Crystal; System; Theory; Remark; Result
clean Cu(111) surface; "reaction PhPO3H2 → C6H6O3P* + H* (by O-H scission; PhPO3H2 = phenylphosphonic acid), 0.88 nm² surface unit cell"; optB88-vdW//r²SCAN+rVV10; r2SCAN+rVV10 missed its lab check on barriers; "Ea from the adsorbed state 0.60 eV; transition-state energy relative to the separated reactants -0.62 eV"
clean Rh(111) surface; C atom (bonded to 2 O and C) of intact adsorbed EtCOOH, coverage 1.01 × 10¹⁴ cm⁻²; RPBE ΔSCF on r²SCAN+rVV10 geometries; its lab check passed, but had no case like this; C 1s binding energy (referenced to the Fermi level, calibrated to one measured line) 287.38 eV
m-ZrO2; C_i center, ground-state structure at each charge state q; HSE06; not checked against measurements; "formation enthalpy change ΔHf of the defect (q = +4, EF = E_VBM) at -1.5% hydrostatic volumetric strain 293 meV; formation enthalpy change ΔHf of the defect (q = +4, EF = E_VBM) at +1.5% hydrostatic volumetric strain -323 meV; change in defect formation energy at -2% biaxial strain in the (001) plane for charge state +4, with the Fermi level at the VBM -284 meV; change in defect formation energy at +2% biaxial strain in the (001) plane for charge state +4, with the Fermi level at the VBM -79 meV; change in defect formation energy at -1% strain under uniaxial stress along [100], charge state +4, Fermi level at the VBM 62 meV; change in defect formation energy at +1% strain under uniaxial stress along [100], charge state +4, Fermi level at the VBM -66 meV"
Ruddlesden-Popper form of Sr3Sn2O7; orthorhombic Cmc2_1, stress-free, axes of the undistorted Ruddlesden-Popper cell, a ≤ b; LDA; the same calculation in PBEsol on the r2SCAN+rVV10 structure missed its lab check; "ε∞,aa 4.12; relative permittivity at optical frequencies for E ∥ b 4.12; ε^∞_cc 4.10"
gas-phase protolysis IrCp(CO)2 + HCl → IrCl(CO)2 + CpH; -; CCSD(T)//ωB97X-D3(BJ); "the same calculation in ωB97M-V missed its lab check on activation energies; a lower saddle may exist; its basis overbinds saddles with such heavy atoms, so the barrier is probably too low"; activation enthalpy at 298 K relative to the separated reactants on the singlet surface 145.6 kJ mol⁻¹
amorphous 2:3:1 indium-gallium-zinc oxide; "Ga atom (bonded to 4 O; 2.88 Å from the defect) at an O vacancy holding one H (charge +1; as H on metal; the missing O was bonded to 1 In and 2 Ga; nearest metals Ga at 1.7 Å, In at 2.0 Å, Ga at 2.8 Å, Ga at 2.9 Å and Ga at 3.3 Å)"; LAK on r²SCAN geometries; "such values missed their lab check; a learned potential made the glass"; quadrupole interaction constant C_Q of the ⁷¹Ga nucleus -16.2 MHz
rutile TiO2; (001) film, in-plane lattice fixed 50% of the way from stress-free to that of SnO2, I-4 structure; r²SCAN+rVV10; "not checked against measurements; its symmetry isn't settled"; "average bond length dav of Ti 1.957 Å; minimum bond length around Ti 1.891 Å; Ti effective coordination number 5.8; maximum displacement of titanium atoms from their ideal sites 0.10 Å; maximum displacement of oxygen atoms from their ideal sites 0.00 Å"
gaseous B(NCO)3; name: tris(isocyanato)borane; B2GP-PLYP-D3(BJ)//ωB97X-D3(BJ); not checked against measurements; "first vertical ionization energy 11.47 eV; IP_ad 10.94 eV; electron affinity E(optimized neutral) − E(optimized anion) 0.59 eV; E(neutral) − E(anion) at the anion's equilibrium geometry 1.40 eV"
isolated neutral N–Bi atom pair; most stable electronic state found, E = 0 for the dissociated atoms; scalar-relativistic MP2; "not checked against measurements; lacks spin-orbit coupling, which matters here"; "interaction energy at a separation of 1.4 Å 7.250 eV; interaction energy at a separation of 1.5 Å 2.146 eV; interaction energy at a separation of 1.6 Å -0.933 eV; interaction energy at a separation of 1.8 Å -3.640 eV; interaction energy at a separation of 2 Å -1.583 eV"
amorphous 5:1:3 indium-gallium-zinc oxide; "O atom (bonded to 2 In, 1 Ga and 1 Zn; to 3 In and 1 Zn without the defect; 3.33 Å from the defect) at interstitial H (charge -1; as a hydroxyl; nearest metals Zn at 2.4 Å, Ga at 2.5 Å, In at 2.6 Å, In at 2.7 Å and In at 2.8 Å)"; HSE06 on r²SCAN geometries; "such values missed their lab check; a learned potential made the glass; metals trap two of the electrons, and in HSE06 such forms are almost never as stable as charge +1"; C_Q (e²qQ/h) of ¹⁷O -2.50 MHz
the gas-phase silylation Ir(acac)(cod) + Si2H6 → Ir(SiH3)(cod) + SiH3OC(CH3)(CHC(CH3)(O)); acac: acetylacetonate, cod: 1,5-cyclooctadiene; ωB97M-V//ωB97X-D3(BJ); not checked against measurements; "ΔH_rxn at 298 K 117.6 kJ mol⁻¹; molar Gibbs energy change on reaction at 100 °C and a pressure of 1 bar 101.4 kJ mol⁻¹; molar Gibbs energy change on reaction at 200 °C and a pressure of 1 bar 97.2 kJ mol⁻¹; molar Gibbs energy change on reaction at 300 °C and a pressure of 1 bar 93.0 kJ mol⁻¹; molar Gibbs energy change on reaction at 400 °C and a pressure of 1 bar 88.8 kJ mol⁻¹"
amorphous indium gallium oxide (In:Ga = 1:5 in atomic ratio) with interstitial chlorine; mean across sites, EF at CBM, reservoir ½Cl2; HSE06 (relaxed in HSE06); "a learned potential made the glass; not checked against measurements"; ΔEf (charge -1) -0.74 eV
beta-Si3N4; Fe_Si center, charge -2, spin 2, about Cs symmetry, nucleus: Si with 4 N at 1.65 to 1.75 Å, 3.08 Å from the atom with the most spin; r²SCAN on HSE06 geometries; -; spin density integrated over the atom's Voronoi cell 0.013 electrons
isolated neutral F–Pb atom pair; most stable electronic state found, E = 0 for the dissociated atoms; scalar-relativistic r²SCAN; not checked against measurements; "interaction energy at a separation of 0.6 Å 644.9 eV; interaction energy at a separation of 0.7 Å 376.8 eV; interaction energy at a separation of 0.8 Å 228.8 eV"
clean TiN(100); "reaction [C4H7O]* + RuCp2 → C5H5* + [C4H7O]Ru(C5H5)* (RuCp2 = bis(cyclopentadienyl)ruthenium) at a full inhibitor layer of butanal (bound by butanal → C4H7O* + ½ H2; 5.6 per nm²), less one molecule per cell,, 10 Pa gas pressure, 1.78 nm² cell"; transition-state theory on optB88-vdW//r²SCAN+rVV10; "not checked against measurements; from a constrained structure, not a true saddle; the constraint may raise the top; the product can fall back, so it assumes a further step that takes 1 s; with estimated vibrations"; "log₁₀ of the net reaction rate per surface site (s⁻¹) at 150 °C, side reactions ignored -31.8; log₁₀ of the net reaction rate per surface site (s⁻¹) at 250 °C, side reactions ignored -25.7; log₁₀ of the net reaction rate per surface site (s⁻¹) at 350 °C, side reactions ignored -22.9"
aqueous cleavage of the Si-H bond of Si(OSiH3)3-H (a cluster model of silicon's native oxide) by F⁻; associative attack at 1 molar etchant, with 3 more water molecules included explicitly; DLPNO-CCSD(T)/CBS//B3LYP-D4 plus ωB97M-V/SMD solvation; "this method missed its lab check; the change with temperature is unreliable"; base-10 logarithm of the per-bond Eyring rate in s⁻¹ at 80 °C and an etchant concentration of 1 mol L⁻¹ -2.4